compound, system, theory, remark, ground-state IAO charge of O [e]
SiO2 on Si(001) (model 2), "O atom (bonded to 2 Si at 1.61 to 1.65 Å with an angle of 149°; 3.4 Å from the defect's centre; 0.6 Å into the amorphous SiO2 from the interface) at a Si dangling bond (backed by three Si, a centre of the Pb family) (charge -1; 0.9 Å into the Si from the interface) in a stack", HSE06, one small model of the interface, -0.90